Simulation summary

H-covered 4H-SiC(11-20), reaction NH3(g) + H* → NH2* + H2(g) (exchange with a surface group; the two bonds swap partners) at a surface Si atom, 1.07 nm² cell
functional: r2SCAN+rVV10
TS bond length of the new N-Si bond: 1.93 angstrom
H···H distance at the TS (bond formation): 1.02 angstrom
TS bond length of the scissile N-H bond: 1.26 angstrom
TS bond length of the scissile Si-H bond: 1.78 angstrom
transition-state ν_imag (lower bound): 1263 1/cm